Computed values

TiPt2Cu (I4/mmm) by PET-OMAD-S (machine-learned potential) -> shear modulus (Hill average) 91.33 GPa, Young's modulus (Hill average) 239.5 GPa, elastic constant C11 287.7 GPa, elastic constant C12 182.8 GPa, elastic constant C13 164.1 GPa, elastic constant C33 302.4 GPa
Sr2YScNi4Zn2 (C222) by PET-OMat-S (machine-learned potential) -> shear modulus (Hill average) 24.03 GPa, Young's modulus (Hill average) 63.92 GPa, Poisson's ratio (Hill average) 0.330, longitudinal speed of sound in a polycrystal 4.123 km/s, transverse speed of sound in a polycrystal 2.078 km/s, elastic Debye temperature 255.0 K
SrInP (P3m1) by PET-OMAD-S (machine-learned potential) -> shear modulus (Hill average) 28.36 GPa, Young's modulus (Hill average) 69.11 GPa, elastic constant C11 87.23 GPa, elastic constant C12 21.00 GPa, elastic constant C13 24.20 GPa, elastic constant C33 59.43 GPa
orthorhombic WVC2 (Pmm2) by MACE-MPA-0 (machine-learned potential) -> shear modulus (Hill average) 187.5 GPa, Young's modulus (Hill average) 486.0 GPa, Poisson's ratio (Hill average) 0.296, longitudinal speed of sound in a polycrystal 7.700 km/s, transverse speed of sound in a polycrystal 4.143 km/s, elastic Debye temperature 642.7 K
Y5Co4Cu (P4/mmm) by PET-OMat-S (machine-learned potential) -> shear modulus (Hill average) 37.86 GPa, Young's modulus (Hill average) 98.48 GPa, elastic constant C11 143.4 GPa, elastic constant C12 51.12 GPa, elastic constant C13 51.55 GPa, elastic constant C33 145.1 GPa
rhombohedral Li3TaSSe3 (R3m) by DFT (PBEsol) -> shear modulus (Hill average) 5.69 GPa, Young's modulus (Hill average) 14.42 GPa, elastic constant C11 17.19 GPa, elastic constant C12 4.72 GPa, elastic constant C13 8.59 GPa
Ca2Al2S2Se3 (P-3m1) by DFT-LDA -> shear modulus (Hill average) 20.34 GPa, Young's modulus (Hill average) 52.07 GPa, elastic constant C11 87.49 GPa, elastic constant C12 32.35 GPa, elastic constant C13 19.60 GPa
triclinic InPOS3 (P1) by DFT (PBEsol) -> shear modulus (Hill average) 11.58 GPa, Young's modulus (Hill average) 29.01 GPa, Poisson's ratio (Hill average) 0.253, longitudinal speed of sound in a polycrystal 3.324 km/s, transverse speed of sound in a polycrystal 1.912 km/s
Y2ZnNi3 (R-3m) by PET-OMat-S (machine-learned potential) -> shear modulus (Hill average) 36.50 GPa, Young's modulus (Hill average) 97.81 GPa, elastic constant C11 168.0 GPa, elastic constant C12 55.71 GPa, elastic constant C13 76.44 GPa, elastic constant C33 162.6 GPa
tetragonal Ir5Pt (P4/mmm) by SevenNet-l3i5 (machine-learned potential) -> shear modulus (Hill average) 99.64 GPa, Young's modulus (Hill average) 270.8 GPa, elastic constant C11 480.0 GPa, elastic constant C12 209.4 GPa, elastic constant C13 272.1 GPa, elastic constant C33 416.5 GPa
monoclinic La4Te2Se2HF3 (Cm) by PET-MAD-S 1.6 (machine-learned potential) -> shear modulus (Hill average) 37.29 GPa, Young's modulus (Hill average) 95.51 GPa, highest zone-centre vibration of the computed cell 842.4 cm⁻¹, energy of mixing from La2TeSeH2 and La2TeSeF2 in the P-6m2 structure 2.296 meV/atom, Poisson's ratio (Hill average) 0.281, longitudinal speed of sound in a polycrystal 4.407 km/s
MgAgCl3 (R-3) by PET-OMAD-S+D3(BJ) (machine-learned potential) -> shear modulus (Hill average) 10.65 GPa, Young's modulus (Hill average) 29.77 GPa, elastic constant C11 76.40 GPa, elastic constant C12 43.55 GPa, elastic constant C13 37.62 GPa, elastic constant C33 56.74 GPa
monoclinic BiAsSeTe2 (P2/m) by DFT-LDA -> shear modulus (Hill average) 22.42 GPa, Young's modulus (Hill average) 55.96 GPa, highest zone-centre vibration of the computed cell 191.5 cm⁻¹, Poisson's ratio (Hill average) 0.248
trigonal CdSiTeO6 (P312) by BEEF-vdW -> shear modulus (Hill average) 58.40 GPa, Young's modulus (Hill average) 151.3 GPa, elastic constant C11 293.3 GPa, elastic constant C12 124.5 GPa, elastic constant C13 57.47 GPa
Y2PdSn (Amm2) by MACE-MPA-0 (machine-learned potential) -> shear modulus (Hill average) 24.45 GPa, Young's modulus (Hill average) 64.67 GPa, Poisson's ratio (Hill average) 0.323, longitudinal speed of sound in a polycrystal 3.769 km/s, transverse speed of sound in a polycrystal 1.929 km/s, elastic Debye temperature 218.7 K
Fr2Ga2Bi2O (C2/m) by PET-MAD-S 1.6 (machine-learned potential) -> shear modulus (Hill average) 12.66 GPa, Young's modulus (Hill average) 31.36 GPa, Poisson's ratio (Hill average) 0.238, longitudinal speed of sound in a polycrystal 2.275 km/s, transverse speed of sound in a polycrystal 1.333 km/s, elastic Debye temperature 135.9 K
orthorhombic Ta3GaB3 (Imm2) by PET-OMAD-S (machine-learned potential) (remark: doubtful: it relaxed to a cell whose proportions differ from the given one's by over 8%) -> shear modulus (Hill average) 106.0 GPa, Young's modulus (Hill average) 268.9 GPa, highest zone-centre vibration of the computed cell 632.3 cm⁻¹, energy of mixing from Ta3B4 and Ta3Ga4 in the Immm structure 148.7 meV/atom, Poisson's ratio (Hill average) 0.269, longitudinal speed of sound in a polycrystal 5.101 km/s
monoclinic Sr5Te4Se (C2/m) by SevenNet-0 (machine-learned potential) -> shear modulus (Hill average) 16.42 GPa, Young's modulus (Hill average) 41.84 GPa, highest zone-centre vibration of the computed cell 123.0 cm⁻¹, Poisson's ratio (Hill average) 0.274, longitudinal speed of sound in a polycrystal 3.368 km/s, transverse speed of sound in a polycrystal 1.879 km/s
orthorhombic KNaAu2S2 (Amm2) by MACE-MPA-0+D3(BJ) (machine-learned potential) -> shear modulus (Hill average) 7.67 GPa, Young's modulus (Hill average) 20.58 GPa, Poisson's ratio (Hill average) 0.341, longitudinal speed of sound in a polycrystal 2.334 km/s, transverse speed of sound in a polycrystal 1.147 km/s, elastic Debye temperature 131.7 K
Mg2Sc2Pd (I4/mmm) by PET-OMAD-S (machine-learned potential) -> shear modulus (Hill average) 28.15 GPa, Young's modulus (Hill average) 72.51 GPa, elastic constant C11 95.09 GPa, elastic constant C12 34.25 GPa, elastic constant C13 48.10 GPa, elastic constant C33 65.49 GPa
cubic Sc4Cu3Ag (Im-3m) by PET-OMAD-S (machine-learned potential) -> shear modulus (Hill average) 38.31 GPa, Young's modulus (Hill average) 100.6 GPa, highest zone-centre vibration of the computed cell 244.1 cm⁻¹, energy of mixing from ScAg and ScCu in the Pm-3m structure 21.86 meV/atom, Poisson's ratio (Hill average) 0.313, longitudinal speed of sound in a polycrystal 4.952 km/s
triclinic AlPSSe3 (P1) by MACE-MPA-0+D3(BJ) (machine-learned potential) -> shear modulus (Hill average) 14.18 GPa, Young's modulus (Hill average) 36.28 GPa, Poisson's ratio (Hill average) 0.279, longitudinal speed of sound in a polycrystal 3.542 km/s, transverse speed of sound in a polycrystal 1.960 km/s, elastic Debye temperature 223.8 K
Ga2S2Se (Imm2) by DFT (PBEsol) -> shear modulus (Hill average) 22.67 GPa, Young's modulus (Hill average) 55.89 GPa, Poisson's ratio (Hill average) 0.233, longitudinal speed of sound in a polycrystal 3.918 km/s, transverse speed of sound in a polycrystal 2.313 km/s
rhombohedral Rb2AuI (R-3m) by DFT (PBEsol) -> shear modulus (Hill average) 5.07 GPa, Young's modulus (Hill average) 13.16 GPa, elastic constant C11 17.46 GPa, elastic constant C12 6.07 GPa, elastic constant C13 9.18 GPa
MgY2GeN4 (I-42m) by PET-OMat-S (machine-learned potential) -> shear modulus (Hill average) 37.58 GPa, Young's modulus (Hill average) 101.4 GPa, elastic constant C11 165.3 GPa, elastic constant C12 84.46 GPa, elastic constant C13 99.50 GPa, elastic constant C33 119.9 GPa
InGaPAs (P3m1) by r2SCAN meta-GGA -> shear modulus (Hill average) 39.09 GPa, Young's modulus (Hill average) 98.76 GPa, elastic constant C11 124.9 GPa, elastic constant C12 46.46 GPa, elastic constant C13 32.30 GPa
trigonal In2GaAsSb2 (P3m1) by DFT (PBEsol) -> shear modulus (Hill average) 24.12 GPa, Young's modulus (Hill average) 62.15 GPa, elastic constant C11 84.23 GPa, elastic constant C12 32.99 GPa, elastic constant C13 28.23 GPa, elastic constant C33 93.08 GPa
rhombohedral Sr2Zn3Ge (R-3m) by SevenNet-l3i5 (machine-learned potential) (remark: doubtful: it relaxed to a cell whose proportions differ from the given one's by over 8%) -> shear modulus (Hill average) 16.09 GPa, Young's modulus (Hill average) 41.99 GPa, elastic constant C11 71.53 GPa, elastic constant C12 34.34 GPa, elastic constant C13 28.28 GPa, elastic constant C33 32.59 GPa
GeSSe (Cc) by DFT (PBEsol) -> shear modulus (Hill average) 12.48 GPa, Young's modulus (Hill average) 30.84 GPa, Poisson's ratio (Hill average) 0.236, longitudinal speed of sound in a polycrystal 2.995 km/s, transverse speed of sound in a polycrystal 1.761 km/s
orthorhombic MgSiPAs (I2_12_12_1) by MACE-MPA-0+D3(BJ) (machine-learned potential) -> shear modulus (Hill average) 24.84 GPa, Young's modulus (Hill average) 67.36 GPa, Poisson's ratio (Hill average) 0.356, longitudinal speed of sound in a polycrystal 6.062 km/s, transverse speed of sound in a polycrystal 2.866 km/s, elastic Debye temperature 344.1 K
LiCuHfBr6 (R3) by SevenNet-0 (machine-learned potential) -> shear modulus (Hill average) 2.86 GPa, Young's modulus (Hill average) 7.51 GPa, highest zone-centre vibration of the computed cell 206.3 cm⁻¹, Poisson's ratio (Hill average) 0.313
hexagonal KBC (P6_3/mmc) by DFT-LDA -> shear modulus (Hill average) 104.7 GPa, Young's modulus (Hill average) 248.7 GPa, elastic constant C11 402.5 GPa, elastic constant C12 71.77 GPa, elastic constant C13 5.11 GPa, elastic constant C33 268.1 GPa